Calculated properties

rhombohedral Al6N5Sb (R3)
functional: PBEsol
c13: 83.80 GPa
c33: 274.2 GPa
c44: 63.26 GPa
polycrystalline Poisson's ratio ν (Hill average): 0.284
v_L (polycrystal): 7.874 km s⁻¹
polycrystalline transverse sound velocity: 4.321 km s⁻¹